Calculations on a neutral arsenic interstitial (Asᵢ) in ordered Ga₀.₆Al₀.₄As₀.₆Sb₀.₄ (Imm2) (periodic cell with 30 atoms) with r²SCAN yield a largest atomic shift in the host crystal of 1.138 Å. Calculations on a (112̄0) slab of CdInSbSe (slab thickness of about 9 Å, indexed in the ordered cell, Sb atoms nearest the surface replaced with Bi) with mTASK yield an EA of 2.77 eV. Calculations on Lu substituting for Sc in a sheet of ScOBr (1 in 8) with MACE-MPA-0+D3(BJ) (machine-learned potential) yield an energy of substitution of -0.58 eV. With HSE06+D3(BJ), we obtain for In7GaSe8 (Cm) (remark: doubtful: it includes the strain energy of another functional's geometry) a formation energy from the elements of -0.59 eV per atom. With r²SCAN, we obtain for a gallium dopant on an aluminum site (GaAl) (5-fold site) in LaCoAl₆ (P4/mmm) (on 1 of 24 sublattice sites) a unit-cell edge length a of 4.206 Å, a cell parameter along the c axis of 8.337 Å, an average bond length at the dopant site (5 nearest neighbors) of 2.602 Å and a relative variation of the volume per atom of -0.431 %. With HSE06, we obtain for the (100) surface of TaW2Mo8 (C2/m) (11.2 Å film) a work function of 3.76 eV. With HSE06, we obtain for a hafnium dopant on a titanium site (HfTi) in Ti₂NbAl₉ (I4/mmm) (on 1 of 8 sublattice sites) a DOS within ~0.4 eV of E_F of 0.261 states/eV per atom. With rSCAN, we obtain for lanthanum orthoantimonate (C2/c) (remark: doubtful) a m_h* (harmonic average over directions) of 2.030 mₑ. Calculations on V₈Ni (I4/mmm) with PBEsol yield a formation energy from the elements of -0.08 eV per atom. Calculations on a bismuth dopant on a tin site (BiSn) in AgSn₂Sb (R3̄m) (on 1 of 14 sublattice sites) with HSE06 yield a DOS within ~0.4 eV of E_F of 0.381 states/eV per atom. With MACE-MPA-0 (machine-learned potential), we obtain for a neutral zirconium-site vacancy (VZr) (site 3 of 4) in ScZr₉In₂ (P4/mmm) (pure-element reservoirs, 24-atom supercell) an energy of formation of 1.87 eV. Calculations on IrNi₃Ge₂ (Pmc2₁) with HSE06 yield a DOS within ~0.4 eV of E_F of 0.221 states/eV per atom.